triclinic BaMnP$_2$O$_7$ (P$\bar{1}$), neutral phosphorus vacancy defect (site 1 of 2), 44-atom cell by HSE06 hybrid DFT -> mean radial displacement of the defect's first coordination shell (positive outward) 0.453 Å, largest atomic shift in the host crystal 1.365 Å
tetragonal Pb$_2$CdSnTe$_4$ (P4mm), bismuth replacing tellurium (next to 1 Cd, 1 Pb and 4 Sn), 1 in 16 by DFT (PBEsol) -> ΔE$_{sub}$ 0.96 eV
orthorhombic RbAgH$_2$Br$_4$ (I222), oxygen replacing bromine, 1 in 16 by r2SCAN meta-GGA -> mean nearest-neighbor distance d$_{NN}$ of the dopant site 0.973 Å, ΔV/V (per-atom volumes) -2.039 %
Ba2AuTe2F2 (#115), I-for-Te substitution (I_Te), 1 out of 8 by PET-MAD-S 1.6 (machine-learned potential) -> ΔE$_{sub}$ -1.48 eV